We ran r2SCAN on rhombohedral Bi (space group R-3m) (-1% biaxial strain in the (10-10) plane) and found that its calculated band gap is 0.00 eV. In the lab, unstrained Bi (R-3m) shows a smallest direct gap of 0.01 eV (0 K, L-point gap of a semimetal, indirect band overlap).
When tetragonal vanadium ruthenium silicide (V5RuSi2) (space group P-4m2, No. 115) is calculated with HSE06, the calculated band gap is 0.00 eV.
When tetragonal BiNiRhSbSr (space group P4/nmm, No. 129) is calculated with PBEsol+DMFT, the calculated band gap is 0.00 eV.
When rhombohedral S8Sb3V (space group R-3m, No. 166) (on the lattice of VSb3Se8) is calculated with r2SCAN+D3(BJ), the calculated band gap is 0.00 eV.
When triclinic C6H12AgN2O8 (space group P-1, No. 2) (+2.4% biaxial strain in the (001) plane, other dimensions held) is calculated with HSE06+D3(BJ), the calculated band gap is 0.00 eV.
We ran DD-r2SCANH+SOC on orthorhombic C6H4IN3 (space group Fdd2, No. 43) and found that its calculated band gap is 4.87 eV.
We ran r2SCAN+rVV10 on rhombohedral B4CCl6O (space group R3m, No. 160) and found that its calculated band gap is 4.45 eV.
We ran PBE0 on monoclinic Au2CaGeS2Se2 (space group C2, No. 5) (-1.2% biaxial strain in the (100) plane) and found that its calculated band gap is 2.62 eV.
We ran r2SCANh on triclinic C10H10Cl2CdN6O2 (space group P-1, No. 2) (-1.2% biaxial strain in the (001) plane) and found that its calculated band gap is 3.66 eV.
When La5Sn2O12 (space group C2/m) is calculated with BLYP, the calculated band gap is 0.00 eV.
When YPd2Al (space group P63/mmc) is calculated with PBEsol+DMFT, the calculated band gap is 0.00 eV.
When Ca2RuCoSn4 (space group Amm2) (+1% biaxial strain in the (001) plane) is calculated with r2SCAN, the calculated band gap is 0.00 eV.
When MnNi5 (space group Imm2) (on the lattice of MnPd5) is calculated with PBEsol+DMFT, the calculated band gap is 0.00 eV.
When monoclinic BCW4 (space group P2/c, No. 13) is calculated with OFR2, the calculated band gap is 0.00 eV.
When rhombohedral platinum nickel germanide (PtNi2Ge4) (space group R-3m, No. 166) (+2.4% biaxial strain in the (0001) plane, other dimensions held) is calculated with LDA, the calculated band gap is 0.00 eV.
We ran HSE12 on monoclinic CKN5O2 (space group P2_1/c, No. 14) and found that its calculated band gap is 4.67 eV.